First-principles data

With r²SCAN, we obtain for Zn(Mg) (4-fold site) in Mg3Nb6O11 in P-3m1 (sublattice concentration 1/6) a calculated widest gap in the density of states around EF of 0.500 eV and a calculated energy of the lowest unoccupied state relative to the highest occupied state of 0.500 eV. Calculations on the (110) La2AuGe surface in P4/mmm (7.7 Å thin film) with r2SCAN+SOC yield a WF of 3.41 eV. With GGA-PBEsol, we obtain for Al4AsPSb2 in C2 a direction-averaged hole mass mh (harmonic mean) of 0.258 m₀ and a mixing energy relative to Al2AsSb and Al2PSb in the I-42d structure of 1.025 meV atom⁻¹. With r²SCAN, we obtain for Sn(Sb) (site 4 of 4) in In7As3Sb4 in R3m (8.33% Sn-doped) (remark: doubtful) a net spin magnetic moment per cell of 0.332 Bohr magnetons and a largest on-site spin moment of 0.041 Bohr magnetons. With r2SCAN+SOC, we obtain for Zr substituting for Ta in TaWGe in P31m (1 in 9) a DOS within ~0.4 eV of EF of 0.428 states/eV per atom. Calculations on the (100) RbAg3Se2 surface in C2/m (15.0 Å thin film) with HSE yield an ionization energy of 4.32 eV. Calculations on Ge(O) in iron(III) oxide in R-3c (sublattice concentration 1/24) with HSE yield a DOS within ~0.4 eV of EF of 0.030 states/eV per atom, an electron spin polarization in an energy window around EF of -86.82 %, a net spin magnetic moment per cell of 40 Bohr magnetons and a largest on-site spin moment of 4.022 Bohr magnetons. Calculations on the (100) Y2Rh2Zn surface in Immm (10.2 Å thin film) with r²SCAN yield a calculated band gap of 0.00 eV. With r2SCAN+rVV10, we obtain for Mo(Hf) (next to 6 Hf and 8 Mn) in Hf3Mn2Ir in P4/mmm (8.33% Mo-doped) a DOS within ~0.4 eV of EF of 0.611 states/eV per atom, a net spin magnetic moment per cell of 0.000 Bohr magnetons and a largest on-site spin moment of 0.000 Bohr magnetons. Calculations on Ni(Zn) in CrPd6Zn in Pmmm (sublattice concentration 1/4) with GGA-PBEsol yield a DOS within ~0.4 eV of EF of 1.124 states/eV per atom, an electron spin polarization in an energy window around EF of -5.16 %, a net spin magnetic moment per cell of 0.898 Bohr magnetons and a largest on-site spin moment of 2.808 Bohr magnetons. Calculations on a sheet of YSI in Pmmn (1-layer slab) with LDA yield a direction-averaged hole mass mh (harmonic mean) of 0.428 m₀. With r²SCAN, we obtain for Zn(Ag) (site 2 of 4) in Ag4Al7 in P1 (sublattice concentration 1/12) a cell parameter a of 3.990 angstrom, a cell parameter along the b axis of 6.440 angstrom, a c-axis length of 7.473 angstrom, an average bond length at the dopant site (12 nearest neighbors) of 2.835 angstrom and a volume change per atom of -0.444 %. Calculations on the (100) LaIrSn3 surface in I4mm (9.5 Å thin film) with optPBE-vdW yield a WF of 4.22 eV. Calculations on a (10-10) film of Hf6Sb2As (roughly 13 angstroms thick, using the ordered phase's crystallographic axes, outermost hafnium atoms replaced by zirconium) with GGA-PBEsol yield a DOS within ~0.2 eV of EF of 0.740 states/eV per atom. Calculations on Mg2YPd4Al in R-3m with HISS yield a calculated band gap of 0.00 eV. Calculations on vanadium incorporated on the Ti sublattice (next to 4 Al and 8 Ti) in Ti5Zn2Al in I4/mmm (sublattice concentration 1/20) with BEEF-vdW yield a DOS within ~0.4 eV of EF of 1.066 states/eV per atom.